First-principles data

VASP (PBEsol) run on Al-doped Si (1×10¹⁶ cm⁻³) under a strain of +0.35% finished: dopant ionization energy = 40.7 meV, ⟨r²⟩^(1/2) = 2.65 nm, impurity freeze-out temperature = 105 K
VASP (r2SCAN) run on +0.6%-strained GaAs with mercury doping of 1×10¹³ cm⁻³ finished: dopant ionization energy = 31.2 meV, ⟨r²⟩^(1/2) = 3.11 nm, impurity freeze-out temperature = 39.9 K
VASP (PBEsol) run on Si with 1×10¹³ cm⁻³ Ga at +0.6% strain finished: dopant ionization energy = 39.0 meV, impurity freeze-out temperature = 46.2 K
VASP (r2SCAN) run on SiC with 3×10¹⁶ cm⁻³ P at +0.6% strain finished: dopant ionization energy = 44.1 meV, ⟨r²⟩^(1/2) = 2.96 nm, impurity freeze-out temperature = 137 K